Q: What does transition-state theory on rev-vdW-DF2//r2SCAN+rVV10 give for the reaction HfCp(NMe2)3 → C11H22HfN3* + H* (by C-H scission; HfCp(NMe2)3 = (cyclopentadienyl)tris(dimethylamido)hafnium) at a full inhibitor layer of CF3COOH (bound by CF3COOH → C2OF3* + O* + ½ H2; 3.4 per nm²), less one molecule per cell, on clean (110) surface of tungsten (1.48 nm² cell, gas at 10 Pa) (remark: not checked against measurements; a product has no bond to the surface, and might desorb; with estimated vibrations)?
A: The log10 kr (reverse reaction, kr in s⁻¹) at 250 °C is 8.4.

Q: What does transition-state theory on optB88-vdW//r2SCAN+rVV10 give for the reaction [C2H6N]* + Ru(tmm)(CO)3 → [C2H6N]Ru(tmm)(CO)2* + CO (Ru(tmm)(CO)3 = tricarbonyl(trimethylenemethane)ruthenium) at a full inhibitor layer of bis(dimethylamino)dimethylsilane (bound by SiMe2(NMe2)2 → SiC4H12N* + C2H6N*; 1.1 per nm²) on TiN (100), bare (1.78 nm² cell, gas at 10 Pa) (remark: not checked against measurements; its electronic state is in doubt; other bonds change too; with estimated vibrations)?
A: The log10 kr (reverse reaction, kr in s⁻¹) at 250 °C is 11.1, the kB T² d ln k_des/dT for the gaseous product at 250 °C is 0.96 eV and the base-10 logarithm of the product desorption rate constant in s⁻¹ at 250 °C is 4.6.